Calculated properties

Within r2SCAN+rVV10, one H2O molecule on free-standing graphene with a divacancy (dissociated and chemisorbed) (remark: bonds of the sheet break open; one such state, which may not be the lowest) is found to have a maximum displacement magnitude u$_{max}$ among sheet atoms of 0.62 Å and a total m$_{spin}$ of 0.00 μB.